Computed values

HSE06 gives potassium hexabromorhenate(IV) (C2/m, no. 12) a calculated bandgap of 2.65 eV.